crystal	system	functional	remark	result
Bi_2 cluster on the clean Ta-terminated θ-TaN(0001) surface	most stable of the structures adsorbed flat	DFT (PBEsol)	-	shortest Bi-Bi distance within the cluster 3.30 Å; shortest distance to a surface Ta atom 2.80 Å; net Bader charge on the cluster -0.58 e; net Hirshfeld spin moment on the cluster 0.0 μB; adhesion energy against the free cluster frozen in this shape (positive if bound) 7.83 eV
Bi_3 cluster on the clean m-HfO2(-111) surface	energetically best mounded or standing shape	r²SCAN+rVV10	the heaped form may be barely stable, or a saddle	shortest Bi-Bi distance within the cluster 2.81 Å; shortest distance to a surface O atom 2.16 Å; net Bader charge on the cluster 0.14 e; net Hirshfeld spin moment on the cluster 0.7 μB; adhesion energy against the free cluster frozen in this shape (positive if bound) 1.60 eV